[r²SCAN+rVV10] (100) InTe₄Th₅ surface in Pmma: surface energy γ = 1.07 J m⁻²
[r2SCAN] (100) Nd₂O₄Sr surface in Pnma: surface energy γ = 1.00 J m⁻²
[r2SCAN] (311̄) Ge₂O₉Sb₂ surface in C2/c: surface energy γ = 1.03 J m⁻²
[r2SCAN] (331) Fe₂ScTa surface in Fm3̄m: surface energy γ = 2.24 J m⁻²
[r2SCAN] (101) Li₆O₂Te surface in Pnma: surface energy γ = 0.65 J m⁻²
[r²SCAN+rVV10] (011̄) Br₁₂Hf₂SiZr₄ surface in P1̄: surface energy γ = 0.30 J m⁻²
[r2SCAN] (010) AcBaO₃₂Rb₃₁Ti₇ surface in P1: surface energy γ = 0.44 J m⁻²
[r2SCAN] (001) Al₂Be₁₃P₂₈Si₁₃ surface in P1 (remark: may be polar): surface energy γ = 1.20 J m⁻²
[r²SCAN+rVV10] LiPd2ScTe2 in I-42d, (110) surface: surface energy γ = 0.96 J m⁻²
[r2SCAN] (100) HfO₈Sr₆ surface in Fm3̄m: surface energy γ = 0.66 J m⁻²
[r2SCAN] YHf2Au7 in P4/nmm, (112) surface: surface energy γ = 1.22 J m⁻²
[r2SCAN] (001) AlNi₆V₃ surface in P2₁/m: surface energy γ = 2.58 J m⁻²
[r²SCAN+rVV10] LiGaSe2 in I-42d, (102) surface: surface energy γ = 0.60 J m⁻²
[r2SCAN] (101̄1) N₃Y₂Zr surface in P6₃/mmc: surface energy γ = 1.77 J m⁻²
[r2SCAN] CoNi2CuGa6 in P3m1, (11-21) surface, no spin: surface energy γ = 1.47 J m⁻²
[r²SCAN+D4] (011) Au₅Bi₂Sb₄ surface in C2/c: surface energy γ = 0.60 J m⁻²
[r2SCAN] (001) Fe₂Mn₆V₇ surface in P2/m: surface energy γ = 2.18 J m⁻²
[r²SCAN+U+rVV10] CuMg2O3 in Immm, (103) surface: surface energy γ = 0.94 J m⁻²
[r2SCAN] (110) FeGaNb₄ surface in P4/mcc: surface energy γ = 2.39 J m⁻²
[r2SCAN] (101̄0) magnesium sulfide surface in P6₃/mmc: surface energy γ = 0.73 J m⁻²
[r2SCAN] Al2(CN2)3 in R-3c, (10-10) surface: surface energy γ = 0.66 J m⁻²
[r²SCAN+rVV10] (001) CdCu₂S₄Si surface in I4̄2m (remark: may be polar): surface energy γ = 1.49 J m⁻²
[r2SCAN] Ba2Cu3Ag14 in R-3m, (01-12) surface: surface energy γ = 0.87 J m⁻²
[r²SCAN+rVV10] (101) As₈In₂Mg₃Sn₃ surface in P4̄2m (remark: may be polar): surface energy γ = 0.77 J m⁻²